According to HSE06 with spin–orbit coupling, In0.5Ga0.5P0.125Sb0.875/CdS0.6875Se0.3125 on InAs(110) has a valence-band offset (In₀.₅Ga₀.₅P₀.₁₂₅Sb₀.₈₇₅ minus CdS₀.₆₈₇₅Se₀.₃₁₂₅) of 1.787 eV and a calculated band gap of CdS₀.₆₈₇₅Se₀.₃₁₂₅ of 1.617 eV.
According to r2SCAN+rVV10, single-layer antimonene on a Td-WTe₂ electrode has an unrelaxed work of separation W_sep of 0.224 J/m^2, an interfacial separation d_int of 3.544 angstrom, a contact work function of 4.719 eV and a change in E_vac after adding the 2D layer of 0.043 eV.
At the r2SCAN+rVV10 level, F-43m TiCoSb(110) on Pnma LaScO3(001) shows a work of separation W_sep of 2.32 J/m^2, a shortest interfacial contact distance of 1.88 angstrom and an interfacial dipole of 1.38 eV.
According to r2SCAN+rVV10 with HSE06 band edges, Cu(001) bonded to zircon-type HfSiO₄(101) has an E_c − E_F at the interface of 3.51 eV.